Simulation summary

formula; symmetry; theory; mean net atomic charge of Sr from Bader analysis [e]; mean net atomic charge of S from Bader analysis [e]; mean net atomic charge of At from Bader analysis [e]
SrSAt; C2/m, #12; r2SCAN+rVV10; 1.53; -0.83; -0.70